Simulation summary

We ran PBEsol ΔSCF on HSE06 geometries on an N atom (bonded to 4 Ga at 1.92 to 1.97 Å; 3.2 Å from the defect's centre; 3.5 Å into the GaN from the interface at the N face (000-1) of GaN) at an N vacancy (charge -1; 3.6 Å into the GaN from the interface at the N face (000-1) of GaN) in a stack of Al₀.₂₅Ga₀.₇₅N grown pseudomorphically on GaN(0001) (remark: atoms' shifts narrowly missed their lab check; one small model of the interface; the alloy is an ordered stand-in) and found that its ΔBE(N 1s) vs. the interior average of defect-free GaN is -0.58 eV, its initial-state (IS) core-level shift ΔE_IS of N 1s, with the mean binding energy inside the defect-free GaN taken as zero is -0.46 eV and its N 1s final-state shift vs. the average peak position in the interior of the pristine GaN is -0.12 eV.
When the reaction O(surface) + 2 HCl(g) → 2 Cl(surface) + H2O(g) on initially bare rutile-phase GeO₂(110) with O replaced by Cl (2 Cl per O) at an areal density of 1.9 O nm⁻² (1.07 nm² cell) is calculated with rev-vdW-DF2//r2SCAN+rVV10 (remark: not checked against measurements; sensitive to the slab's thickness), the mean differential reaction energy over the range from zero to this coverage is -1.08 eV and the mean energy of reaction for raising the coverage from 0.9 per nm² to this value is -1.07 eV.
When the band of the antisymmetric Si-C stretch of CH3 bonded to Si (mixed with the rock of CH3 bonded to Si; one mode per cell) at the reacting site before the step O-SiMe3* + InMe3 → O-InMe2* + SiMe4 (earlier: SiMe3(NMe2) binds at O-H and loses NMe2 as HNMe2) on (101) surface of α-cristobalite SiO₂ with 4.9 Q³ silanols/nm² (1.6 nm² cell) is calculated with DFT-PBEsol (remark: such values missed their lab check in r2SCAN+rVV10; less sure, as it couples to atoms that were held), the ν̃_harm is 670 cm⁻¹.
When the etch step CCl4(g) → CCl3 (near the surface, with no covalent bond to it) + Cl (on 1 Ga) (CCl4 breaking its C-Cl bond) on GaP (110) surface, no adsorbates (1.25 nm² cell) is calculated with transition-state theory on r2SCAN+rVV10 (remark: not checked against measurements), the common logarithm of the reaction frequency per free site in s⁻¹ at 25 °C, gas supplied at 1 Torr is 1.5, the common logarithm of the reaction frequency per free site in s⁻¹ at 250 °C, gas supplied at 1 Torr is 1.9, the common logarithm of the reaction frequency per free site in s⁻¹ at 600 °C, gas supplied at 1 Torr is 2.3, the log10 of the surface reaction rate constant in s⁻¹ at 25 °C, from the adsorbed state is 5.2, the log10 of the surface reaction rate constant in s⁻¹ at 250 °C, from the adsorbed state is 8.5 and the log10 of the surface reaction rate constant in s⁻¹ at 600 °C, from the adsorbed state is 10.3.